DFT results

Compound	Symmetry	Case	Method	Remark	Result
GaTeCl	Pnnm, #58	-	r2SCAN+rVV10	-	shear modulus 15 GPa; elastic modulus 38 GPa
Zr$_{12}$Au$_4$C$_9$Bi$_6$	P31m, #157	-	DFT-r2SCAN	-	D$_{calc}$ 9.30 g/cm3; E$_{compound}$ − E$_{competing}$ phases 65 meV atom⁻¹; cohesive energy per atom 5.99 eV/atom; electronic density of states at the Fermi level N(E$_F$) 0.25 per eV per atom
L12 PtFe$_3$	Pm$\bar{3}$m, #221	(221) slab	DFT-r2SCAN	-	surface energy per unit area 2.14 J/m²
CuTmO$_2$	P6$_3$/mmc, #194	-	DFT-r2SCAN	4f moments left out	net magnetization 0.00 μB per atom
ordered Mg$_{0.5}$Hg$_{0.5}$Se	Pmn2$_1$, #31	(010) slab	the study of adsorption in HSE06 (starting from r2SCAN+rVV10's structures)	-	HSE06 ΔE$_{ads}$(O) 1.99 eV; HSE06 ΔE$_{ads}$(S) 0.98 eV; E$_{ads}$(O) − E$_{ads}$(S) (HSE06) 1.01 eV
Ca$_5$Mg$_4$As$_6$O$_{24}$	I4$_1$22, #98	-	DFT-r2SCAN	-	volume 12.1 A^3/atom
Ti$_3$Sc$_3$C$_4$	P$\bar{3}$m1, #164	-	DFT-r2SCAN	-	bulk modulus B 134 GPa
Fe9Al2B9	Cmcm	-	DFT-r2SCAN	-	largest atomic magnetic moment 2.01 μB; J$_s$ 1.06 T; magnitude of the spin polarisation of the Fermi-level density of states 25 %; energy advantage of parallel spin alignment over the best alternative arrangement 11 meV per magnetic atom
Mo$_7$Ni$_5$O$_{26}$	P2, #3	-	r2SCANh	-	calculated smallest direct band-gap energy E$_g$,dir 3.19 eV; calculated band-gap energy (incl. SOC) 3.10 eV; D$_{calc}$ 5.14 g/cm3; E$_{compound}$ − E$_{competing}$ phases 47 meV atom⁻¹
Ca$_5$Sb$_4$O$_{15}$	P$\bar{3}$c1, #165	-	DFT-HSE06	-	net magnetization 0.00 μB per atom
monocalcium aluminate (CaAl$_2$O$_4$)	P2$_1$/m, #11	O-site N (N$_{O}$)	r2SCAN, against HSE06's band edges	-	E$_C$ − E$_D$ 5.89 eV; acceptor charge transition level referenced to the VBM 2.86 eV; depth of the deepest N level 2.86 eV
GaNi$_2$Ac$_2$	Immm, #71	-	DFT-r2SCAN	-	net magnetization 0.00 μB per atom
titanium disilicide (TiSi$_2$)	I4/mmm, #139	-	DFT-r2SCAN	-	largest atomic magnetic moment 0.27 μB; J$_s$ 0.00 T; magnitude of the spin polarisation of the Fermi-level density of states 0.00 %; energy advantage of parallel spin alignment over the best alternative arrangement -6 meV per magnetic atom
CaSnF6	P42/mcm	-	r2SCAN+rVV10	-	electron DOS mass 0.68 m₀; m*$_{DOS}$,h 5.34 m₀; closest approach in energy of the next band to the lowest conduction band in the vicinity of the CBM 0.96 eV; electron effective mass in the lightest direction 0.67 m₀; effective electron mass m$_n$* in the direction of largest mass 0.73 m₀; absolute CBM offset between spin channels 0.00 eV
chalcopyrite CuBS$_2$	-	S-site P (P$_{S}$)	the study of a defect (r2SCAN, against HSE06's band edges)	-	defect formation energy E$_f$ (E$_F$ at midgap, most favorable chemical potentials) 0.81 eV
manganese molybdate (MnMoO$_4$)	Cmcm, #63	(112) slab	DFT-r2SCAN	-	surface energy per unit area 0.45 J/m²
Mo$_8$PdCo$_7$Sr$_{16}$O$_{48}$	P$\bar{1}$, #2	-	r2SCAN+U	-	E$_{compound}$ − E$_{competing}$ phases 20 meV atom⁻¹
Pb2SeF2	I4/mmm	-	r2SCAN+rVV10	-	net magnetization 0.00 μB per atom
Nb$_4$Sn$_3$PbO$_{12}$F$_4$	P1, #1	-	r2SCAN+rVV10	-	E$_{exf}$ 35.1 meV/Å²; exfoliation energy excluding the vdW contribution 18.4 meV/Å²
ZnIr	P$\bar{6}$m2, #187	face: (0 0 1)	PBEsol, with faces that a learned potential relaxed and DFT didn't	-	E$_f$ (5 nm NP, from slabs relaxed by MLIP, not DFT) 0.080 eV/atom
gamma''-Ni$_3$Nb	I4/mmm, #139	-	DFT-r2SCAN	-	shear modulus 96 GPa; elastic modulus 254 GPa
Be$_3$ZnTe$_4$	I$\bar{4}$2m, #121	-	r2SCAN+rVV10	-	D$_{calc}$ 5.25 g/cm3; E$_{compound}$ − E$_{competing}$ phases 9 meV atom⁻¹; cohesive energy per atom 3.38 eV/atom
ordered Cs$_{0.75}$Na$_{0.25}$MgTeCl	P$\bar{4}$3m, #215	-	derived from HSE06, and from the study of self-trapping (r2SCAN+rVV10, with the carrier's self-interaction removed), with any spin-orbit correction	-	calculated energy gap, corrected for any spin-orbit coupling, minus the depth of the self-trapped hole (STH) state measured from the VBM 1.94 eV
Pd$_3$Ru$_4$V$_8$	I4/mmm, #139	-	DFT-r2SCAN	-	calculated E$_g$ 0.00 eV
SnBa$_3$O$_5$	P4/mmm, #123	native O interstitial (O$_{i}$)	BEEF-vdW	-	binding energy E$_b$ of one inserted O atom 0.27 eV; change in cell volume induced by one extra oxygen atom 11.7 Å^3; change in total cell magnetisation on addition of one oxygen atom 0.00 μB
Re$_7$TaTe$_8$Se$_8$Cl$_{32}$	P1, #1	-	HSE06+D3	-	formation energy per atom -0.69 eV/atom
lithium hexafluoroniobate (LiNbF$_6$)	R$\bar{3}$, #148	(0001) slab, atoms: as cut	band alignment in G0W0 (on r2SCAN's bands)	-	quasiparticle ionisation energy (IE) from G_0W_0 13.15 eV; electron affinity from one-shot GW 3.37 eV
Pd$_6$B	Pmn2$_1$, #31	-	DFT-r2SCAN	-	calculated E$_g$ 0.00 eV
NaCuZnSiS4	I-4	(112) surface	DFT-r2SCAN	-	surface energy per unit area 0.37 J/m²
K15N16O16ClF32	Cm	-	r2SCANh	-	formation energy per atom -1.36 eV/atom
SmTiO2N	Pc	-	r2SCANh	4f levels left out	calculated smallest direct band-gap energy E$_g$,dir 2.90 eV
Sn$_2$InCuCo$_2$Ta$_2$Hf	Imm2, #44	(031) slab, spin-paired calculation	DFT-r2SCAN	may be polar	surface energy per unit area 2.01 J/m²